Within DFT (r2SCAN), hexagonal Pt3Y7 in P6_3mc is found to have an orbital-resolved DOS at EF for Y 4d (eV⁻¹ per Y atom) of 1.26 and an orbital-resolved DOS at EF for Pt 5d (eV⁻¹ per Pt atom) of 0.16.